First-principles data

compound & symmetry & case & theory & remark & result & lab value \\
\hline
AuGa3 & Amm2 & +1.5% shear strain between [010] and [100] & r²SCAN & - & N(E) within ~0.2 eV of E$_F$ 0.330 states/eV per atom; average Fermi velocity 11.01 10⁵ m/s & - \\
Nb1 O4 Ru1 & Cmmm, #65 & applied [100]–[010] shear of +2.25% & PBE & - & N(E) within ~0.2 eV of E$_F$ 0.566 states/eV per atom; spin polarization around the Fermi energy -45.94 %; largest on-site spin moment 0.804 Bohr magnetons; energy relative to the unstrained structure 0.466 meV per atom; tangential stress 0.595 GPa & - \\
C1 N2 Zr3 & P$\bar{3}$m1, #164 & +1.5% (11$\bar{2}$0) biaxial strain & PBE & - & N(E) within ~0.2 eV of E$_F$ 0.316 states/eV per atom & - \\
Hg1 In1 Pt1 & P3m1, #156 & - & rSCAN & - & N(E) within ~0.2 eV of E$_F$ 0.363 states/eV per atom & - \\
Ca4AlBi & P4mm & - & r²SCAN & - & N(E) within ~0.2 eV of E$_F$ 0.668 states/eV per atom & - \\
C3 Mo1 W2 & P$\bar{6}$m2, #187 & +2% [11$\bar{2}$0] uniaxial strain & PBEsol & - & N(E) within ~0.2 eV of E$_F$ 0.177 states/eV per atom & - \\
Pt2RuNiSi4 & Pm & - & LDA & - & N(E) within ~0.2 eV of E$_F$ 0.393 states/eV per atom; largest on-site spin moment 0.001 Bohr magnetons & - \\
PtTe2 & P-3m1 & - & PBE & - & N(E) within ~0.2 eV of E$_F$ 0.413 states/eV per atom; average Fermi velocity 5.264 10⁵ m/s & - \\
C2 Hf1 Nb1 & P4/mmm, #123 & - & r²SCAN & - & N(E) within ~0.2 eV of E$_F$ 0.284 states/eV per atom; average Fermi velocity 7.458 10⁵ m/s & - \\
Ag4 Cu3 In3 & Amm2, #38 & at p = 5 GPa & PBEsol & - & N(E) within ~0.2 eV of E$_F$ 0.276 states/eV per atom & - \\
Al1 Ga1 Sb3 Tl1 & P3m1, #156 & - & PBEsol & doubtful & N(E) within ~0.2 eV of E$_F$ 0.043 states/eV per atom & - \\
Hf3V2N5 & R-3m & +1% biaxial strain in the (0001) plane & PBEsol & - & N(E) within ~0.2 eV of E$_F$ 0.500 states/eV per atom; energy relative to the unstrained structure 3.123 meV per atom; ⟨σ$_∥$⟩ (tension positive) 4.655 GPa & - \\
Hf1 N2 Ta1 & P$\bar{6}$m2, #187 & at p = 4 GPa & PW91 & - & N(E) within ~0.2 eV of E$_F$ 0.317 states/eV per atom; average Fermi velocity 4.976 10⁵ m/s & - \\
Ag1 H1 O6 P2 & R32, #155 & - & PBEsol+D3(BJ) & doubtful & N(E) within ~0.2 eV of E$_F$ 0.108 states/eV per atom & - \\
Mg2 O2 P1 Sc1 & I4/mmm, #139 & - & PBE & - & N(E) within ~0.2 eV of E$_F$ 0.018 states/eV per atom & - \\
L12 PaIr$_3$ & - & ε$_{biax}$ = +2.4% in the (001) plane, all other strains zero & r²SCAN & - & N(E) within ~0.2 eV of E$_F$ 0.477 states/eV per atom; average Fermi velocity 6.174 10⁵ m/s; energy relative to the unstrained structure 35.29 meV per atom; ⟨σ$_∥$⟩ (tension positive) 13.24 GPa & - \\
Ge6 Mo2 Nb1 & C222, #21 & - & LDA & - & N(E) within ~0.2 eV of E$_F$ 0.383 states/eV per atom & - \\
Co4 Nb1 Ta1 & F$\bar{4}$3m, #216 & opposite spins on successive (001) layers & LDA & - & N(E) within ~0.2 eV of E$_F$ 1.540 states/eV per atom; largest on-site spin moment 0.000 Bohr magnetons & - \\
ε-FeSi-type nickel monosilicide & - & - & LDA (VWN) & - & N(E) within ~0.2 eV of E$_F$ 0.341 states/eV per atom & - \\
ZrSSe & R3m & - & PBE+D3(BJ) & - & N(E) within ~0.2 eV of E$_F$ 0.154 states/eV per atom; average Fermi velocity 1.796 10⁵ m/s & - \\
Ga2 Li2 Na1 & I4/mmm, #139 & - & SCAN & - & N(E) within ~0.2 eV of E$_F$ 0.380 states/eV per atom & - \\
B2 NiMn & Pm-3m & +1.5% shear strain between [001] and [110] & rSCAN & - & N(E) within ~0.2 eV of E$_F$ 0.533 states/eV per atom; spin polarization around the Fermi energy -40.51 %; largest on-site spin moment 3.833 Bohr magnetons; energy relative to the unstrained structure 1.096 meV per atom; tangential stress 1.767 GPa & - \\
δ′-NbN & P63/mmc & +1.6% uniaxial strain along [0001] & PBEsol & - & N(E) within ~0.2 eV of E$_F$ 0.196 states/eV per atom; average Fermi velocity 4.458 10⁵ m/s; energy relative to the unstrained structure 4.653 meV per atom; uniaxial normal stress (compression negative) 9.112 GPa & - \\
dimanganese arsenide (Mn$_2$As) & P4/nmm, #129 & -1.2% [110] uniaxial strain & LDA & - & N(E) within ~0.2 eV of E$_F$ 0.550 states/eV per atom; spin polarization around the Fermi energy -45.14 %; largest on-site spin moment 3.063 Bohr magnetons & unstrained Mn2As (Cu2Sb (C38) type, P4/nmm): ordered moment 3.5 μB (for Mn, 298 K, B site, neutron diffraction) \\